DFT results

Formula & Space group & System & Theory & Remark & Effective mass of electrons [m_0] & experimental value \\
\hline
chalcopyrite MgSiP₂ & - & +1% uniaxial strain along [100] & HSE06 & - & 0.34 & - \\
Al₂Ga₂AsSb₃ & Fmm2 & Amm2 order & r2SCAN & - & 0.13 & - \\
AlBN₂ & R3m & - & PBEsol & - & 0.42 & - \\
SiO₂ & Cc & - & r2SCAN & - & 0.55 & SiO2 (amorphous): electron mass = 0.5 m_e (film, tunnelling effective mass, thermally grown thin oxide, Fowler-Nordheim tunnelling) \\
C24H10F24N10Ir2 & P-1 & - & rVV10 & doubtful & 4.86 & - \\
Hf2SnGeO8 & I-4m2 & +1.5% shear strain between [110] and [001] & r2SCAN & - & 0.45 & - \\
C₆H₁₄N₂ & P2₁/c & +0.75% biaxial strain in the (001) plane & r2SCAN+D3(BJ) & - & 1.27 & - \\
ordered Sn₀.₅Si₀.₅O₂ & P4₁22 & - & PBEsol+D3(BJ) & - & 0.59 & - \\
rocksaline WMgN₂ & - & -1% biaxial strain in the (0001) plane & PBEsol & doubtful: two programs disagree under PBEsol & 0.59 & - \\
GaAl₅P₅As & Pmm2 & +4.5% shear strain between [001] and [010] & SCAN+rVV10 & - & 0.32 & - \\
GaCd₂LiSe₄ & I4̄2m & - & TASK & - & 0.22 & - \\
palmierite-type Nb₂Ba₃O₈ & - & - & SG4 & - & 0.44 & - \\
SnRhTiLi & F4̄3m & - & HSE06 & doubtful & 7.04 & - \\
CaKSbCl₆ & P312 & - & PBEsol & - & 1.11 & - \\
Ag₄SiGeS₆ & Cm & at 2 GPa & MS1 & - & 0.25 & - \\
Ti₂SrPbO₆ & P4/mmm & at 2 GPa & mBJ & doubtful & 0.83 & - \\
Cs3Cu2I & P4/mmm & on the lattice of Cs3Au2I & PBEsol & - & 0.32 & - \\
Y2CBrCl & Cm & Cm order & vdW-DF2 & doubtful & 0.56 & - \\
Li5PO5 & C2/m & - & r2SCAN & - & 0.81 & - \\
N & C2/c & at 4 GPa & rev-vdW-DF2 & doubtful & 1.61 & - \\
Zn₈HgBeSe₆Te₄ & C2 & - & r2SCAN & - & 0.13 & - \\
C₅H₄N₂O₂ & P2₁/m & at 2 GPa & LDA & doubtful & 3.05 & - \\
NaKPH & P3m1 & +1.5% uniaxial strain along [11-20] & HSE06 & - & 0.29 & - \\
AgLuO₂ & P6₃/mmc & - & WC & - & 0.49 & - \\
Ga₂PbSe₂Te₂ & Cccm & - & SCAN+rVV10 & - & 0.24 & - \\
TlGeBiI₆ & P312 & - & HSE06 & doubtful & 0.43 & - \\
C₁₀H₁₄N₄O₃ & P1̄ & - & rVV10 & - & 1.58 & - \\
ordered Hf₀.₇₅Zr₀.₂₅S₂ & R3̄m & +3.6% uniaxial strain along [1-100], other dimensions held & GLLB-SC & - & 0.57 & - \\
ZnCd₅S₃Se₃ & P3m1 & -1.5% biaxial strain in the (10-10) plane & TPSS & - & 0.12 & - \\
Na₄SO₅ & I4 & - & r2SCAN & - & 0.54 & - \\
Hg2Mg5S4Se3 & R3m & - & PBEsol & - & 0.11 & - \\
GdLaO₃ & P2/c & - & r2SCAN & doubtful & 2.10 & - \\